Formula, Symmetry, Theory, Result, experimental value
Ca2SbTeI5, "C2/m, monoclinic", r²SCAN+rVV10, theoretical density 4.54 g/cc; formation energy with respect to competing phases 8 meV/atom; cohesive energy 3.20 eV atom⁻¹, -
Hg3ZnI4, "P-1, triclinic", r²SCAN+D4, theoretical density 6.76 g/cc; formation energy with respect to competing phases 22 meV/atom, -
Ba4Mn2Nb2O11, "C2/m, monoclinic", r²SCAN+U, magnetic moment 0.00 μ_B/atom, -
Sc2Pt3Zn, Cmmm, DFT (r2SCAN), theoretical density 12.59 g/cc; formation energy with respect to competing phases 63 meV/atom; cohesive energy 5.50 eV atom⁻¹; DOS at the Fermi level 0.39 per eV per atom, -
EuCuBeSi2, "I-4m2, tetragonal", DFT (r2SCAN), magnetic moment 1.35 μ_B/atom, -
NaB4CN3, "Cmcm, orthorhombic", DFT (r2SCAN), theoretical density 1.92 g/cc; formation energy with respect to competing phases 16 meV/atom; cohesive energy 6.29 eV atom⁻¹, -
Cs2AgICl6, "I4/mmm, tetragonal", r²SCAN+rVV10, volume per atom 32.1 Å³/atom, -
TiTaZn, "P4/nmm, tetragonal", DFT (r2SCAN), volume per atom 16.4 Å³/atom, -
Li2ZnGeO4, "Pmn21, orthorhombic", DFT (r2SCAN), calculated minimum direct energy gap 3.83 eV, -
Cs2SiF6, P-3m1, r²SCAN0, magnetic moment 0.00 μ_B/atom, -
LuOCl, "Pmmn, orthorhombic", DD-r²SCANH with spin-orbit coupling, excess of the smallest direct bandgap over the fundamental bandgap at the DD-r2SCANH level 0.00 eV, -
NaLi2MnP2, I-42d, DFT (r2SCAN), formation energy -0.61 eV atom⁻¹, -
RhO2H, "Pnnm, orthorhombic", PBE+D3, formation energy -0.89 eV atom⁻¹, -
OsO2, P42/mnm, DFT (r2SCAN), formation energy -1.05 eV atom⁻¹, formation enthalpy -70.4 kcal/mol (298 K)
Au12Se2S5, "P2, monoclinic", hybrid DFT (HSE06), calculated E_gap 1.92 eV, -
Cs2GeTeO6, "P-31c, trigonal", r²SCAN+rVV10, calculated minimum direct energy gap 3.65 eV, -
Ti2O3, "C2/c, monoclinic", r²SCAN+U+rVV10, magnetic moment 0.00 μ_B/atom, -
Ti3W2O11Cl2, "P21, monoclinic", r²SCAN+rVV10, volume per atom 14.3 Å³/atom, -
UO3, "Pnma, orthorhombic", DFT (r2SCAN), formation energy -3.23 eV atom⁻¹, "UO3 (orthorhombic): formation enthalpy -1223.8 kJ/mol, or -3.171 eV/atom (298 K)"
Cs2H2S3O11, "C2, monoclinic", hybrid DFT (HSE06), calculated minimum direct energy gap 7.38 eV, -
RbCuCl3, "P4/mbm, tetragonal", DFT (r2SCAN), theoretical density 3.46 g/cc; formation energy with respect to competing phases -12 meV/atom; cohesive energy 3.09 eV atom⁻¹, -
K6RuAs4, P63mc, DFT (r2SCAN), magnetic moment 0.00 μ_B/atom, -
NaMgAlF6, P21, DFT (r2SCAN), bulk modulus B_0 62 GPa, -
FeRhO3, R-3, r²SCAN+rVV10, conduction band edge spin splitting 0.00 eV, -